First-principles data

Calculations on TaNbC2 (#160) with HSE06 hybrid DFT yield an enthalpy of formation of -0.73 eV/atom.
With DFT-LDA, we obtain for Sr2AgSbO6 (#87) an enthalpy of formation of -2.12 eV/atom.
Calculations on BaLaZrTiN5 (#139) with r2SCAN meta-GGA yield an enthalpy of formation of -1.35 eV/atom.
With DFT (PBEsol), we obtain for Ni2AuIn (#119) an enthalpy of formation of -0.07 eV/atom.